First-principles data

compound & functional & remark & result & lab value \\
\hline
YAlO$_{3}$ (110) covered by AlN (10$\bar{1}$0) & r2SCAN+rVV10 & - & work of separation 2.55 J m⁻²; smallest cross-interface atomic separation 1.79 Å; interface dipole (ID) 0.376 eV & - \\
Li$_{2}$Se (110) covered by Cu$_{2}$CdGeSe$_{4}$ (001) & r2SCAN+rVV10 & - & work of separation 0.461 J m⁻²; smallest cross-interface atomic separation 2.40 Å; interface dipole (ID) 0.215 eV & - \\
Pt on ZnS(110) & r2SCAN with HSE06 band edges & this method failed a lab check: a barrier's change between two contacts on one III–V crystal; this method failed a lab check: a barrier's change between two nitrides or other such compounds on Si or Ge & electron barrier height 1.50 eV; hole barrier height 1.86 eV & Pt on ZnS: Schottky barrier for electrons = 1.84 eV (298 K, vacuum-cleaved surface, photoresponse) \\
GaP0.5As0.5/ZnSe0.625S0.375 interface, coherently strained to (110)-oriented GaP0.5As0.5 & HSE06 with spin–orbit coupling & this method failed a lab check: barrier for electrons & CBM of the second layer relative to the first layer -0.327 eV & - \\